Relaxed structures from a DFT study of an adlayer of CH3CH(CH2)CH3 on Al-terminated D023-ZrAl3(110)

They can include metastable forms and reference structures, such as a clean host or a free molecule. Learned potentials proposed many of the starting structures, and made any amorphous part.

A slab (Al66C24H54Zr18), relaxed in rev-vdW-DF2 with the first 48 atoms held:
162
Lattice="12.1265 0 0 -0.2084 12.1247 0 0 0 27.5" pbc="T T F"
Al 6.063 0 6
Al 0.993 1.01 6
Al 8.05 2.021 6
Al 2.979 3.031 6
Al 10.036 4.042 6
Al 4.966 5.052 6
Al -0.104 6.062 6
Al 6.952 7.073 6
Al 1.882 8.083 6
Al 8.938 9.094 6
Al 3.869 10.104 6
Al 10.925 11.114 6
Al 3.529 0.505 7.417
Zr 10.662 1.439 7.417
Zr 5.437 2.602 7.417
Al 0.444 3.537 7.417
Al 7.502 4.546 7.417
Zr 2.508 5.481 7.417
Zr 9.41 6.644 7.417
Al 4.416 7.579 7.417
Al 11.474 8.588 7.417
Zr 6.481 9.523 7.417
Zr 1.256 10.685 7.417
Al 8.389 11.62 7.417
Al 6.063 0 8.834
Al 0.993 1.01 8.834
Al 8.05 2.021 8.834
Al 2.979 3.031 8.834
Al 10.036 4.042 8.834
Al 4.966 5.052 8.834
Al -0.104 6.062 8.834
Al 6.952 7.073 8.834
Al 1.882 8.083 8.834
Al 8.938 9.094 8.834
Al 3.869 10.104 8.834
Al 10.925 11.114 8.834
Zr 3.451 0.581 10.25
Al 10.584 1.516 10.25
Al 5.515 2.525 10.25
Zr 0.522 3.46 10.25
Zr 7.423 4.623 10.25
Al 2.43 5.558 10.25
Al 9.488 6.567 10.25
Zr 4.495 7.502 10.25
Zr 11.396 8.665 10.25
Al 6.403 9.599 10.25
Al 1.334 10.608 10.25
Zr 8.467 11.543 10.25
Al 8.064 2.028 11.523
Al -0.092 6.066 11.529
Al 3.881 10.108 11.514
Al 6.071 0.014 11.697
Al 0.975 0.997 11.655
Al 2.944 3 11.745
Al 10.054 4.051 11.696
Al 4.948 5.04 11.658
Al 1.902 8.095 11.693
Al 8.918 9.079 11.661
Al 6.919 7.039 11.753
Al 10.889 11.08 11.75
Zr 10.652 1.437 13.021
Zr 5.455 2.623 13.006
Zr 2.499 5.481 13.027
Zr 9.431 6.654 13.021
Zr 6.47 9.527 13.034
Zr 1.274 10.702 13.012
Al 3.486 0.612 13.378
Al 0.499 3.475 13.364
Al 7.466 4.64 13.405
Al 4.477 7.517 13.374
Al 11.435 8.686 13.398
Al 8.44 11.558 13.401
Al 8.049 2.017 14.132
Al -0.1 6.07 14.143
Al 3.87 10.125 14.116
Al 0.952 0.989 14.402
Al 4.933 5.03 14.408
Al 8.905 9.066 14.408
Al 1.847 8.107 14.529
Al 6.028 0.032 14.568
Al 10.015 4.043 14.557
Al 3.031 3.031 14.759
Al 7.005 7.064 14.783
Al 10.972 11.118 14.767
H 7.651 3.317 16.507
C 10.386 3.922 16.544
H 3.371 8.034 16.524
C 2.271 8.159 16.502
H 5.566 9.641 16.524
C 5.872 0.263 16.578
H 11.469 3.685 16.589
H 5.578 1.322 16.687
C 2.571 2.604 16.689
C 6.583 6.761 16.742
H 11.731 7.408 16.655
C 10.466 10.78 16.7
H 1.47 2.505 16.771
H 9.341 7.111 16.791
H 9.371 10.933 16.778
H 3.737 11.403 16.753
H 2.982 1.607 16.931
H 1.75 6.128 16.948
H 5.514 7.009 16.886
H 2.072 9.179 16.879
H 10.647 9.717 16.945
H 1.047 11.45 16.908
H 6.881 0.175 17.029
H 9.719 1.914 16.955
H 5.078 3.783 16.953
H 10.282 4.935 16.968
H 6.679 5.683 16.965
C 4.684 11.476 17.334
H 11.251 0.599 17.445
C 9.615 2.918 17.415
H 2.725 4.637 17.374
C 1.632 7.119 17.427
H 7.419 8.623 17.449
C 8.122 3.23 17.505
C 5.271 10.082 17.492
C 0.138 7.347 17.621
C 3.033 3.643 17.736
C 8.886 7.121 17.796
C 7.428 7.562 17.755
C 11.159 11.668 17.756
C 4.551 3.681 17.918
C 0.53 11.388 17.882
H 7.951 4.186 18.024
H 4.565 9.396 17.982
H 7.582 2.446 18.058
H 6.176 10.146 18.117
H 8.976 6.106 18.213
H 11.808 6.532 18.205
H -0.051 8.292 18.156
H 0.707 10.377 18.283
H 4.926 2.761 18.392
H 9.48 7.796 18.43
H 4.849 4.531 18.552
H 1.011 12.108 18.564
H 4.035 0.862 18.676
H 3.407 6.813 18.672
C 4.328 12.013 18.726
H 11.265 2.554 18.808
C 10.21 2.865 18.828
C 2.345 7.084 18.784
H 1.245 3.525 18.988
C 2.336 3.406 19.082
C 10.475 11.493 19.117
H 9.406 11.752 19.063
C 6.826 7.463 19.163
H 5.777 7.793 19.185
H 5.452 0.009 19.331
H 10.164 3.864 19.294
H 2.3 8.077 19.263
H 3.66 11.315 19.258
H 2.532 2.385 19.449
H 10.55 10.442 19.445
H 9.659 2.165 19.475
H 1.877 6.359 19.47
H 6.857 6.418 19.514
H 2.692 4.112 19.848
H 7.392 8.076 19.884
H 10.942 12.123 19.891

A slab (Al66C24H54Zr18), relaxed in rev-vdW-DF2 with the first 48 atoms held:
162
Lattice="12.1265 0 0 -0.2084 12.1247 0 0 0 27.5" pbc="T T F"
Al 6.063 0 6
Al 0.993 1.01 6
Al 8.05 2.021 6
Al 2.979 3.031 6
Al 10.036 4.042 6
Al 4.966 5.052 6
Al -0.104 6.062 6
Al 6.952 7.073 6
Al 1.882 8.083 6
Al 8.938 9.094 6
Al 3.869 10.104 6
Al 10.925 11.114 6
Al 3.529 0.505 7.417
Zr 10.662 1.439 7.417
Zr 5.437 2.602 7.417
Al 0.444 3.537 7.417
Al 7.502 4.546 7.417
Zr 2.508 5.481 7.417
Zr 9.41 6.644 7.417
Al 4.416 7.579 7.417
Al 11.474 8.588 7.417
Zr 6.481 9.523 7.417
Zr 1.256 10.685 7.417
Al 8.389 11.62 7.417
Al 6.063 0 8.834
Al 0.993 1.01 8.834
Al 8.05 2.021 8.834
Al 2.979 3.031 8.834
Al 10.036 4.042 8.834
Al 4.966 5.052 8.834
Al -0.104 6.062 8.834
Al 6.952 7.073 8.834
Al 1.882 8.083 8.834
Al 8.938 9.094 8.834
Al 3.869 10.104 8.834
Al 10.925 11.114 8.834
Zr 3.451 0.581 10.25
Al 10.584 1.516 10.25
Al 5.515 2.525 10.25
Zr 0.522 3.46 10.25
Zr 7.423 4.623 10.25
Al 2.43 5.558 10.25
Al 9.488 6.567 10.25
Zr 4.495 7.502 10.25
Zr 11.396 8.665 10.25
Al 6.403 9.599 10.25
Al 1.334 10.608 10.25
Zr 8.467 11.543 10.25
Al 8.062 2.022 11.519
Al -0.094 6.065 11.521
Al 3.879 10.107 11.524
Al 6.077 0.015 11.695
Al 0.975 0.992 11.651
Al 10.057 4.052 11.71
Al 4.948 5.039 11.651
Al 1.895 8.095 11.695
Al 8.918 9.078 11.662
Al 10.887 11.082 11.749
Al 2.944 2.998 11.751
Al 6.917 7.037 11.752
Zr 10.653 1.442 13.011
Zr 5.456 2.626 13.019
Zr 2.499 5.487 13.017
Zr 9.425 6.658 13.029
Zr 6.465 9.525 13.021
Zr 1.266 10.701 13.022
Al 0.497 3.483 13.341
Al 4.456 7.53 13.348
Al 3.485 0.61 13.402
Al 7.46 4.653 13.419
Al 11.422 8.695 13.432
Al 8.433 11.569 13.362
Al 8.065 2.056 14.13
Al -0.099 6.077 14.127
Al 3.87 10.122 14.134
Al 0.96 0.995 14.389
Al 4.921 5.04 14.402
Al 8.893 9.071 14.415
Al 6.026 0.025 14.545
Al 10.019 4.088 14.601
Al 1.856 8.097 14.559
Al 3.015 3.045 14.765
Al 6.964 7.114 14.751
Al 10.942 11.137 14.776
H 11.311 2.819 16.28
C 6.346 0.082 16.537
C 10.712 3.723 16.5
H 11.542 7.587 16.484
H 5.371 6.08 16.608
C 6.399 6.509 16.617
C 2.166 8.106 16.558
H 3.493 11.301 16.552
H 7.237 12.118 16.622
C 2.494 2.805 16.704
H 11.446 4.517 16.739
H 3.246 7.88 16.672
C 10.373 11.041 16.721
H 9.293 11.281 16.733
H 1.408 3.002 16.766
H 7.905 3.159 16.769
H 6.097 1.1 16.885
H 8.902 1.676 16.885
H 5.227 3.3 16.939
H 7.059 5.654 16.855
H 2.034 9.148 16.902
H 0.982 11.509 16.913
H 2.634 1.747 16.995
H 7.93 8.939 17.005
H 5.703 10.167 17.033
H 1.415 6.142 17.067
H 10.458 10.005 17.096
H 11.298 0.887 17.245
C 8.613 2.601 17.413
H 3.189 4.75 17.357
C 1.344 7.177 17.462
C -0.129 7.58 17.491
C 5.49 11.166 17.456
C 3.976 11.328 17.547
H 5.653 8.285 17.576
C 9.835 3.453 17.734
C 3.22 3.704 17.726
H 8.941 5.43 17.719
C 11.111 11.993 17.682
C 6.438 7.533 17.772
C 4.685 3.304 17.901
H 8.624 7.55 17.878
C 7.782 8.259 17.863
H 11.892 8.597 17.901
C 0.449 11.6 17.875
H 3.925 0.174 18
H 11.404 6.901 18.12
H 3.52 10.536 18.161
H 4.755 2.287 18.321
H 8.063 2.306 18.322
C 9.426 4.746 18.432
H 0.526 10.626 18.385
H 1.192 0.218 18.488
H 10.451 2.875 18.454
H 5.213 3.987 18.583
H 7.843 8.874 18.774
H 7.189 11.115 18.837
H 9.566 0.254 18.937
H 10.3 5.266 18.852
H 2.952 6.852 18.911
C 1.903 7.181 18.891
C 6.095 11.23 18.865
H 1.448 3.984 18.979
C 10.402 12.051 19.041
C 2.496 3.658 19.077
H 5.132 6.341 19.058
C 6.101 6.86 19.108
H 6.081 0.08 19.331
H 8.721 4.553 19.256
H 1.865 8.201 19.308
H 6.868 6.116 19.376
H 2.492 2.626 19.468
H 5.682 10.444 19.519
H 10.397 11.053 19.51
H 1.324 6.521 19.557
H 11.121 0.62 19.73
H 2.987 4.301 19.824
H 6.048 7.601 19.922

A slab (Al66C28H63Zr18), relaxed in rev-vdW-DF2 with the first 48 atoms held:
175
Lattice="12.1265 0 0 -0.2084 12.1247 0 0 0 27.5" pbc="T T F"
Al 6.063 0 6
Al 0.993 1.01 6
Al 8.05 2.021 6
Al 2.979 3.031 6
Al 10.036 4.042 6
Al 4.966 5.052 6
Al -0.104 6.062 6
Al 6.952 7.073 6
Al 1.882 8.083 6
Al 8.938 9.094 6
Al 3.869 10.104 6
Al 10.925 11.114 6
Al 3.529 0.505 7.417
Zr 10.662 1.439 7.417
Zr 5.437 2.602 7.417
Al 0.444 3.537 7.417
Al 7.502 4.546 7.417
Zr 2.508 5.481 7.417
Zr 9.41 6.644 7.417
Al 4.416 7.579 7.417
Al 11.474 8.588 7.417
Zr 6.481 9.523 7.417
Zr 1.256 10.685 7.417
Al 8.389 11.62 7.417
Al 6.063 0 8.834
Al 0.993 1.01 8.834
Al 8.05 2.021 8.834
Al 2.979 3.031 8.834
Al 10.036 4.042 8.834
Al 4.966 5.052 8.834
Al -0.104 6.062 8.834
Al 6.952 7.073 8.834
Al 1.882 8.083 8.834
Al 8.938 9.094 8.834
Al 3.869 10.104 8.834
Al 10.925 11.114 8.834
Zr 3.451 0.581 10.25
Al 10.584 1.516 10.25
Al 5.515 2.525 10.25
Zr 0.522 3.46 10.25
Zr 7.423 4.623 10.25
Al 2.43 5.558 10.25
Al 9.488 6.567 10.25
Zr 4.495 7.502 10.25
Zr 11.396 8.665 10.25
Al 6.403 9.599 10.25
Al 1.334 10.608 10.25
Zr 8.467 11.543 10.25
Al 10.02 4.041 11.525
Al -0.103 6.059 11.526
Al 3.872 10.102 11.53
Al 0.989 0.999 11.647
Al 8.051 2.025 11.674
Al 2.974 3.012 11.749
Al 4.975 5.062 11.715
Al 6.939 7.055 11.671
Al 1.865 8.091 11.693
Al 8.952 9.104 11.741
Al 10.897 11.104 11.742
Al 5.867 12.12 11.703
Zr 10.684 1.466 13.017
Zr 5.452 2.608 13.027
Zr 2.506 5.49 13.011
Zr 9.396 6.631 13.017
Zr 6.479 9.472 13.04
Zr 1.262 10.698 13.021
Al 7.464 4.566 13.236
Al 4.398 7.537 13.301
Al 3.508 0.594 13.41
Al 0.58 3.471 13.364
Al 11.338 8.733 13.471
Al 8.49 11.525 13.496
Al 10.117 4.076 14.131
Al 12.013 6.068 14.132
Al 3.866 10.104 14.141
Al 1.005 1.011 14.372
Al 8.133 2.106 14.51
Al 6.857 7.012 14.471
Al 5.848 12.045 14.539
Al 4.968 5.061 14.551
Al 1.829 8.07 14.561
Al 3.042 3.081 14.802
Al 8.78 8.936 14.893
Al 11.062 11.247 14.892
H 8.15 3.941 16.282
H 0.884 5.353 16.299
C 6.008 5.817 16.252
H 4.133 7.95 16.263
C 8.017 2.851 16.411
H 6.958 6.371 16.444
C 6.424 0.065 16.524
H 10.825 2.767 16.536
H 6.359 4.789 16.457
C 1.397 8.238 16.545
H 0.389 8.702 16.513
H 7.517 0.221 16.584
C 2.253 2.665 16.641
H 1.182 2.931 16.567
H 3.886 10.558 16.624
H 6.96 2.712 16.689
H 9.07 6.144 16.698
H 2.291 1.569 16.791
H 11.59 6.358 16.76
H 5.964 1.006 16.869
C 9.123 8.863 16.886
H 2.059 9.03 16.928
H 1.541 11.428 16.867
C 10.886 11.365 16.902
H 10.213 8.723 16.995
C 0.429 5.952 17.11
H 6.28 10.129 17.135
H 9.846 11.706 17.06
H 4.083 5.668 17.165
C 4.638 7.727 17.214
H 8.909 9.887 17.23
H 4.932 3.076 17.339
C 5.002 6.258 17.33
H 5.538 8.354 17.264
H 10.933 10.351 17.315
H 0.026 1.094 17.351
H 10.184 4.164 17.444
H 9.077 1.306 17.507
C 10.298 3.069 17.458
C 1.363 7.077 17.546
C 5.831 11.074 17.495
C 8.929 2.399 17.561
H 2.373 6.644 17.628
C 4.319 10.924 17.575
H 2.857 4.417 17.743
C 9.001 6.482 17.747
H 7.364 7.888 17.669
C 12.038 0.079 17.771
H 3.857 11.902 17.772
C 2.834 3.326 17.906
H 0.206 5.251 17.929
C 8.448 7.898 17.866
C 1.076 11.55 17.86
H 3.975 8.03 18.035
C 4.252 2.834 18.173
H 10.018 6.452 18.167
H 4.252 1.739 18.289
H 10.943 2.812 18.311
H 8.395 5.757 18.309
H 0.984 10.546 18.303
H 4.001 10.234 18.37
H 1.969 0.008 18.494
H 5.953 4.963 18.833
C 5.499 5.959 18.753
C 8.289 2.705 18.923
C 0.971 7.583 18.943
H -0.038 8.027 18.926
C 6.385 11.362 18.898
H 7.476 11.514 18.877
H 7.305 2.221 19.014
H 0.918 3.384 18.971
H 8.147 3.79 19.05
C 1.961 3.078 19.142
H 4.668 3.263 19.096
H 6.247 6.701 19.069
C 11.455 0.201 19.188
H 10.445 0.636 19.18
H 6.137 0.154 19.308
H 1.668 8.361 19.294
C 8.638 8.38 19.313
H 1.957 2.01 19.41
H 4.66 6.013 19.467
H 8.211 9.38 19.467
H 9.713 8.432 19.554
H 6.163 10.538 19.596
H 11.171 11.324 19.644
H 0.97 6.765 19.683
H 12.092 0.82 19.84
H 8.922 2.353 19.754
H 2.344 3.639 20.01
H 8.169 7.689 20.034

A slab (Al66C28H63Zr18), relaxed in rev-vdW-DF2 with the first 48 atoms held:
175
Lattice="12.1265 0 0 -0.2084 12.1247 0 0 0 27.5" pbc="T T F"
Al 6.063 0 6
Al 0.993 1.01 6
Al 8.05 2.021 6
Al 2.979 3.031 6
Al 10.036 4.042 6
Al 4.966 5.052 6
Al -0.104 6.062 6
Al 6.952 7.073 6
Al 1.882 8.083 6
Al 8.938 9.094 6
Al 3.869 10.104 6
Al 10.925 11.114 6
Al 3.529 0.505 7.417
Zr 10.662 1.439 7.417
Zr 5.437 2.602 7.417
Al 0.444 3.537 7.417
Al 7.502 4.546 7.417
Zr 2.508 5.481 7.417
Zr 9.41 6.644 7.417
Al 4.416 7.579 7.417
Al 11.474 8.588 7.417
Zr 6.481 9.523 7.417
Zr 1.256 10.685 7.417
Al 8.389 11.62 7.417
Al 6.063 0 8.834
Al 0.993 1.01 8.834
Al 8.05 2.021 8.834
Al 2.979 3.031 8.834
Al 10.036 4.042 8.834
Al 4.966 5.052 8.834
Al -0.104 6.062 8.834
Al 6.952 7.073 8.834
Al 1.882 8.083 8.834
Al 8.938 9.094 8.834
Al 3.869 10.104 8.834
Al 10.925 11.114 8.834
Zr 3.451 0.581 10.25
Al 10.584 1.516 10.25
Al 5.515 2.525 10.25
Zr 0.522 3.46 10.25
Zr 7.423 4.623 10.25
Al 2.43 5.558 10.25
Al 9.488 6.567 10.25
Zr 4.495 7.502 10.25
Zr 11.396 8.665 10.25
Al 6.403 9.599 10.25
Al 1.334 10.608 10.25
Zr 8.467 11.543 10.25
Al 10.029 4.037 11.523
Al -0.096 6.061 11.518
Al 3.866 10.108 11.522
Al 0.987 0.993 11.646
Al 6.072 0 11.696
Al 8.041 2.028 11.688
Al 2.967 3.003 11.737
Al 4.972 5.064 11.735
Al 6.96 7.075 11.655
Al 1.864 8.082 11.7
Al 8.967 9.114 11.736
Al 10.898 11.104 11.743
Zr 10.67 1.465 13.012
Zr 5.417 2.616 13.046
Zr 2.503 5.463 13.008
Zr 9.427 6.629 13.007
Zr 6.482 9.499 13.012
Zr 1.263 10.682 13.022
Al 7.426 4.599 13.338
Al 3.504 0.564 13.39
Al 0.575 3.448 13.358
Al 4.438 7.488 13.369
Al 11.374 8.713 13.45
Al 8.475 11.556 13.461
Al 10.095 4.055 14.126
Al -0.092 6.039 14.127
Al 3.86 10.069 14.13
Al 0.997 0.989 14.37
Al 6.933 7.072 14.384
Al 8.093 2.12 14.531
Al 5.839 12.027 14.525
Al 1.89 8.021 14.581
Al 5.019 5.085 14.745
Al 3.02 2.978 14.818
Al 8.854 9.013 14.787
Al 11.032 11.236 14.859
H 7.865 3.927 16.313
H 0.93 5.275 16.259
H 9.282 6.095 16.336
C 7.798 2.827 16.426
H 1.083 2.931 16.505
H 0.455 8.678 16.523
H 3.921 10.188 16.483
C 6.168 12.058 16.516
H 7.472 0.063 16.595
C 2.112 2.544 16.638
H 10.606 2.522 16.607
H 6.735 2.631 16.64
H 11.615 6.306 16.599
H 5.163 7.899 16.609
C 1.438 8.165 16.563
H 2.014 1.439 16.68
C 4.737 5.168 16.741
H 3.637 5.295 16.753
C 9.087 8.797 16.782
H 5.935 0.868 16.896
H 1.386 11.316 16.939
C 10.743 11.367 16.85
H 9.716 11.771 16.942
H 4.925 4.116 17.012
C 0.416 5.88 17.027
H 7.32 7.594 17.016
H 10.161 8.666 16.998
H 2.129 8.916 16.979
H 6.242 9.988 17.123
H 8.786 9.764 17.214
H 10.696 10.345 17.237
H 10.079 4.035 17.388
C 9.032 6.348 17.38
C 4.234 10.712 17.409
C 5.744 10.921 17.447
H 3.707 11.675 17.424
H 12.044 1.02 17.483
C 10.09 2.939 17.489
C 1.324 6.99 17.545
C 8.32 7.685 17.487
H 8.739 1.287 17.616
C 8.67 2.39 17.611
C 4.947 7.529 17.626
H 4.644 2.222 17.707
H 6.444 5.985 17.726
H 2.321 6.544 17.689
H 0.101 5.184 17.82
H 8.42 5.532 17.79
C 5.351 6.071 17.808
H 3.869 7.653 17.792
C 11.671 12.108 17.82
C 0.89 11.399 17.921
C 2.619 2.998 18.03
H 2.89 4.06 17.966
H 9.967 6.381 17.961
H 3.869 10.101 18.248
H 5.465 8.179 18.345
H 0.747 10.375 18.299
H 10.692 2.694 18.376
C 3.851 2.212 18.47
H 1.575 11.915 18.611
H 3.586 1.161 18.657
H 0.624 3.42 18.842
H 11.965 7.925 18.847
C 8.038 2.797 18.949
C 0.845 7.478 18.92
C 6.187 11.238 18.884
H 7.277 11.386 18.943
H 7.945 3.893 19.029
C 8.119 8.017 18.973
H 7.03 2.368 19.053
C 1.545 2.888 19.118
H 7.573 8.958 19.111
H 5.913 0.04 19.236
C 11.22 0.016 19.208
H 10.239 0.512 19.182
C 4.977 5.614 19.228
H 1.281 1.84 19.315
H 1.522 8.246 19.325
H 4.272 2.617 19.404
H 5.332 4.593 19.428
H 3.883 5.632 19.374
H 7.576 7.215 19.499
H 9.104 8.127 19.458
H 0.796 6.649 19.646
H 5.91 10.432 19.584
H 10.85 11.109 19.565
H 8.646 2.45 19.802
H 11.844 0.533 19.954
H 5.421 6.282 19.985
H 1.915 3.321 20.063

A slab (Al66C28H63Zr18), relaxed in rev-vdW-DF2 with the first 48 atoms held:
175
Lattice="12.1265 0 0 -0.2084 12.1247 0 0 0 27.5" pbc="T T F"
Al 6.063 0 6
Al 0.993 1.01 6
Al 8.05 2.021 6
Al 2.979 3.031 6
Al 10.036 4.042 6
Al 4.966 5.052 6
Al -0.104 6.062 6
Al 6.952 7.073 6
Al 1.882 8.083 6
Al 8.938 9.094 6
Al 3.869 10.104 6
Al 10.925 11.114 6
Al 3.529 0.505 7.417
Zr 10.662 1.439 7.417
Zr 5.437 2.602 7.417
Al 0.444 3.537 7.417
Al 7.502 4.546 7.417
Zr 2.508 5.481 7.417
Zr 9.41 6.644 7.417
Al 4.416 7.579 7.417
Al 11.474 8.588 7.417
Zr 6.481 9.523 7.417
Zr 1.256 10.685 7.417
Al 8.389 11.62 7.417
Al 6.063 0 8.834
Al 0.993 1.01 8.834
Al 8.05 2.021 8.834
Al 2.979 3.031 8.834
Al 10.036 4.042 8.834
Al 4.966 5.052 8.834
Al -0.104 6.062 8.834
Al 6.952 7.073 8.834
Al 1.882 8.083 8.834
Al 8.938 9.094 8.834
Al 3.869 10.104 8.834
Al 10.925 11.114 8.834
Zr 3.451 0.581 10.25
Al 10.584 1.516 10.25
Al 5.515 2.525 10.25
Zr 0.522 3.46 10.25
Zr 7.423 4.623 10.25
Al 2.43 5.558 10.25
Al 9.488 6.567 10.25
Zr 4.495 7.502 10.25
Zr 11.396 8.665 10.25
Al 6.403 9.599 10.25
Al 1.334 10.608 10.25
Zr 8.467 11.543 10.25
Al 6.064 0.007 11.527
Al -0.102 6.046 11.492
Al 3.861 10.101 11.533
Al 6.972 7.084 11.64
Al 0.979 1.006 11.665
Al 8.048 2.01 11.693
Al 2.968 3.017 11.718
Al 10.059 4.042 11.683
Al 4.993 5.084 11.75
Al 1.856 8.077 11.702
Al 8.96 9.119 11.726
Al 10.911 11.106 11.73
Zr 10.657 1.435 13.034
Zr 5.424 2.619 13.021
Zr 2.508 5.469 13.015
Zr 9.426 6.658 13.005
Zr 6.473 9.521 13.02
Zr 1.27 10.701 13.015
Al 3.447 0.617 13.345
Al 0.514 3.473 13.333
Al 4.438 7.509 13.358
Al 7.501 4.53 13.454
Al 11.355 8.753 13.464
Al 8.515 11.505 13.504
Al 6.033 0.017 14.135
Al -0.072 6.136 14.072
Al 3.873 10.131 14.141
Al 6.945 7.038 14.341
Al 0.968 1.01 14.407
Al 10.094 4.053 14.495
Al 8.035 1.93 14.556
Al 1.934 8.119 14.557
Al 2.969 3.043 14.711
Al 4.977 5.078 14.827
Al 8.823 9.029 14.82
Al 11.013 11.175 14.848
H 11.916 4.531 16.218
C 10.831 4.373 16.38
H 6.187 9.777 16.39
H 5.692 12.043 16.373
H 3.325 1.29 16.487
H 10.181 6.416 16.528
H 4.451 6.879 16.464
C 1.627 7.92 16.547
C 7.912 2.066 16.57
C 3.092 2.363 16.62
H 3.29 10.336 16.567
H 10.924 1.445 16.736
H 7.218 2.914 16.68
C 4.61 5.814 16.712
H 1.637 6.83 16.725
H 0.572 8.234 16.684
H 8.149 5.015 16.819
H 8.362 7.56 16.757
C 8.735 8.601 16.799
C 10.994 10.848 16.84
H 8.892 2.446 16.89
H 4.038 2.83 16.949
H 3.6 5.418 16.915
H 10.771 3.439 16.96
H 11.49 9.871 16.978
C 10.241 5.529 17.19
H 6.089 8.207 17.199
H 9.759 8.527 17.202
H 9.951 10.705 17.157
H 8.168 0.071 17.305
C 6.061 0.466 17.325
H 5.372 1.319 17.333
H 1.083 2.131 17.331
H 1.584 4.607 17.276
C 6.368 9.262 17.347
H 1.693 10.592 17.282
H 0.722 0.005 17.439
C 2.659 10.094 17.444
C 7.501 0.927 17.51
H 5.949 3.603 17.643
H 3.505 8.149 17.553
C 2.499 8.587 17.621
C 2.042 2.516 17.719
C 8.839 5.182 17.663
H 6.474 6.12 17.718
C 10.996 1.036 17.757
C 7.831 9.367 17.772
H 8.108 10.434 17.763
C 11.614 11.888 17.777
C 5.483 5.711 17.972
H 9.981 0.804 18.097
C 1.812 3.963 18.139
H -0.014 6.187 18.125
H 5.688 9.688 18.102
H 5.544 11.893 18.118
H 8.859 4.256 18.262
H 8.43 5.979 18.299
H 3.148 10.552 18.319
H 11.405 1.813 18.422
C 11.086 5.924 18.405
C 5.678 4.281 18.46
H 2.702 4.373 18.64
H 2.545 0.623 18.712
H 0.972 4.035 18.845
H 4.755 3.895 18.92
H 10.64 6.794 18.915
C 7.664 1.309 18.996
C 2.431 1.69 18.953
H 4.872 7.597 18.953
C 1.951 8.252 19.015
H 11.128 5.097 19.133
H 0.916 8.611 19.126
H 8.613 1.825 19.197
H 6.472 4.232 19.221
C 4.946 6.523 19.162
H 1.933 7.164 19.177
C 8.02 8.875 19.213
C 11.685 11.354 19.214
H 6.85 1.979 19.311
H 7.724 7.819 19.314
H 0.201 10.468 19.29
H 3.394 2.044 19.359
H 3.947 6.165 19.455
H 9.073 8.962 19.525
H 7.621 0.41 19.635
H 10.675 11.069 19.554
H 1.679 1.783 19.753
H 2.561 8.705 19.814
H 7.405 9.461 19.917
H -0.054 12.116 19.908
H 5.611 6.399 20.033
